Simulation summary

formula; symmetry; system; theory; remark; result; experiment
intermetallic CuAl; P4/nmm, No. 129; -; r²SCAN; -; "density 5.67 g/cm^3; cohesion energy 3.89 eV per atom; total density of states (TDOS) at E_F 0.222 per eV per atom"; CuAl (body-centered orthorhombic): density = 5.13 g/cm³
Ti4VGe3 (titanium vanadium germanide); P-31m, No. 162; -; r²SCAN; -; mean formation energy of a set of vacancies 2.33 eV; -
AgCuHgGeS4; I-4, No. 82; -; r²SCAN; -; ΔE_f -0.33 eV per atom; -
Ag8Zn15Al8SnO32; I-4, No. 82; -; r²SCANh; -; net spin moment 0.00 Bohr magnetons per atom; -
Li2SrGeS4(100) surface; I-42m, No. 121; -; r²SCAN; -; ionization potential 6.66 eV; -
Li3AlGeO5; Pna2_1, No. 33; -; r²SCAN+rVV10; -; "density 3.26 g/cm^3; energy above the lowest-energy combination of other phases 17 meV atom⁻¹; cohesion energy 5.19 eV per atom"; -
Hf3GaC2; P63/mmc; dilute Tc solute; r²SCAN; -; "enthalpy of solution of Tc 0.61 eV; dissolution energy of technetium at saturation 1.02 eV; relaxation volume of the Tc solute -8.2 Å^3"; -
weberite-type Ba2U2O7(001) surface; -; -; r²SCAN; -; surface formation energy 1.12 J m-2; -
Al2SiTe; I-42d, No. 122; -; r²SCAN; -; V/N 26.4 Å^3/atom; -
BaRu2O6; P-31m; -; r²SCAN; -; bulk modulus 100 GPa; -
LiCrTi2N4 (lithium chromium titanium nitride); Imma, No. 74; -; r²SCAN; -; "site magnetic moment (max.) 2.22 Bohr magnetons; μ_0M_s 0.00 T; magnitude of the spin polarisation P at the Fermi energy 0.00 %; energetic preference for ferromagnetism over the lowest-lying alternative ordering -169 meV per magnetic atom"; -
intermetallic YScIn; P6_3/mmc, No. 194; -; r²SCAN+rVV10; the magnetic order is undecided; net spin moment 0.00 Bohr magnetons per atom; -
Ag2Te4O11; P-1, No. 2; -; r²SCAN; -; "position of the hole polaron level relative to the valence band edge 1.36 eV; self-trapping energy E_ST of a hole 0.66 eV; O-centered hole polaron level depth 0.00 eV"; -
Mg2CdO3 (magnesium cadmium oxide); Immm, No. 71; -; HSE06; -; ΔE_f -2.13 eV per atom; -
Ta2Nb3C4 (tantalum niobium carbide); C2/m, No. 12; (101) slab, slab: large; RPBE; -; E_ad of H using RPBE -0.96 eV; -
BaMgBiF; P4/nmm; -; an optimally tuned hybrid (PBE-based, with a spin-orbit correction); -; theoretical E_g,dir − E_g,fund (OT hybrid functional) 0.00 eV; -